| formula | symmetry | method | theoretical VBM–CBM gap [eV] |
|---|---|---|---|
| Sr3WN3 | P63/m | r²SCAN | 0.0 |